Computed values

r²SCAN+rVV10 gives a-(HfO₂)₀.₈₄₄(Y₂O₃)₀.₁₅₆ (remark: a learned potential made the glass) a glass-limit thermal conductivity at 300 K from Cahill's formula of 0.90 W/(m K), a high-temperature limit of the Cahill-Pohl minimum thermal conductivity of 1.0 W/(m K), a longitudinal speed of sound of 4.84 km/s and a shear wave speed of 2.52 km/s.
r²SCAN+rVV10 predicts that amorphous In67Si15Sn10Zn8 oxide (remark: a learned potential made the glass) has a glass-limit thermal conductivity at 300 K from Cahill's formula of 0.93 W/(m K), a high-temperature limit of the Cahill-Pohl minimum thermal conductivity of 1.0 W/(m K), a longitudinal speed of sound of 5.14 km/s and a shear wave speed of 2.58 km/s.
r²SCAN+rVV10 predicts that a-(SnO₂)₀.₅₄(HfO₂)₀.₂₆(SiO₂)₀.₁₂(WO₃)₀.₀₈ (remark: a learned potential made the glass) has a glass-limit thermal conductivity at 300 K from Cahill's formula of 0.88 W/(m K), a high-temperature limit of the Cahill-Pohl minimum thermal conductivity of 0.97 W/(m K), a longitudinal speed of sound of 4.75 km/s and a shear wave speed of 2.47 km/s.
r²SCAN+rVV10 predicts that a-Ge₁₃Te₂₅Se₆₂ (remark: a learned potential made the glass; its conductivities tend to be high) has a glass-limit thermal conductivity at 300 K from Cahill's formula of 0.24 W/(m K), a high-temperature limit of the Cahill-Pohl minimum thermal conductivity of 0.24 W/(m K), a longitudinal speed of sound of 2.10 km/s and a shear wave speed of 1.15 km/s.
r²SCAN+rVV10 gives a-Si₆₆N₃₄ (at.%, ρ = 3.3 g/cm³) (remark: a learned potential made the glass; the glass is under strong stress) a glass-limit thermal conductivity at 300 K from Cahill's formula of 1.5 W/(m K), a high-temperature limit of the Cahill-Pohl minimum thermal conductivity of 2.1 W/(m K), a longitudinal speed of sound of 9.31 km/s and a shear wave speed of 5.01 km/s.
r²SCAN+rVV10 gives a-As₂₉Te₁₈Se₅₃ (remark: a learned potential made the glass; its conductivities tend to be high) a glass-limit thermal conductivity at 300 K from Cahill's formula of 0.25 W/(m K), a high-temperature limit of the Cahill-Pohl minimum thermal conductivity of 0.25 W/(m K), a longitudinal speed of sound of 2.16 km/s and a shear wave speed of 1.13 km/s.
r²SCAN+rVV10 gives a-Ge₂₅Te₇₅ (at.%) (remark: a learned potential made the glass; its conductivities tend to be high) a glass-limit thermal conductivity at 300 K from Cahill's formula of 0.24 W/(m K), a high-temperature limit of the Cahill-Pohl minimum thermal conductivity of 0.24 W/(m K), a longitudinal speed of sound of 2.21 km/s and a shear wave speed of 1.21 km/s.
r²SCAN+rVV10 predicts that a-(SiO₂)₀.₁(TeO₂)₀.₉ (remark: a learned potential made the glass) has a glass-limit thermal conductivity at 300 K from Cahill's formula of 0.60 W/(m K), a high-temperature limit of the Cahill-Pohl minimum thermal conductivity of 0.63 W/(m K), a longitudinal speed of sound of 3.30 km/s and a shear wave speed of 1.84 km/s.
r²SCAN+rVV10 gives a-B₄₆N₄₆H₈ (at.%, ρ = 2.595 g/cm³) (remark: a learned potential made the glass) a glass-limit thermal conductivity at 300 K from Cahill's formula of 1.9 W/(m K), a high-temperature limit of the Cahill-Pohl minimum thermal conductivity of 3.7 W/(m K), a longitudinal speed of sound of 11.6 km/s and a shear wave speed of 6.77 km/s.
r²SCAN+rVV10 predicts that a-Ge₄₀Te₂₇S₃₃ (remark: a learned potential made the glass; its conductivities tend to be high) has a glass-limit thermal conductivity at 300 K from Cahill's formula of 0.33 W/(m K), a high-temperature limit of the Cahill-Pohl minimum thermal conductivity of 0.34 W/(m K), a longitudinal speed of sound of 2.69 km/s and a shear wave speed of 1.52 km/s.
r²SCAN+rVV10 gives a-Ge₅Te₄₇Se₄₈ (remark: a learned potential made the glass; its conductivities tend to be high) a glass-limit thermal conductivity at 300 K from Cahill's formula of 0.23 W/(m K), a high-temperature limit of the Cahill-Pohl minimum thermal conductivity of 0.23 W/(m K), a longitudinal speed of sound of 2.10 km/s and a shear wave speed of 1.12 km/s.
r²SCAN+rVV10 predicts that a-(ZrO₂)₀.₆₃(SiO₂)₀.₂₉(HfO₂)₀.₀₈ (remark: a learned potential made the glass) has a glass-limit thermal conductivity at 300 K from Cahill's formula of 1.1 W/(m K), a high-temperature limit of the Cahill-Pohl minimum thermal conductivity of 1.2 W/(m K), a longitudinal speed of sound of 5.75 km/s and a shear wave speed of 3.10 km/s.